clean Si(001)-(2×1) apart from the reaction site, reaction OH* → O* + H* (decomposition of an adsorbed fragment; the group's H moves to a surface Si atom that is two bonds from its site, and its O atom bonds to a surface Si atom that is bonded to its site) at the two atoms of one dimer (Si-OH and Si-H), cell cross-section 2.36 nm² parallel to the surface by r2SCAN+rVV10 => new H-Si bond length in the product 1.49 Å, new O-Si bond length in the product 1.66 Å